Simulation summary

According to r2SCAN, NaFeSb2O6 (R3) (constrained to the NaFeBi2O6 lattice) has a maximum site-projected spin moment of 4.088 μ_B. According to PET-OMAD-S (machine-learned potential), Sc4ZrLi5 (P4/mmm) has a lowest zone-centre optic mode frequency (negative when imaginary) of 57.96 1/cm.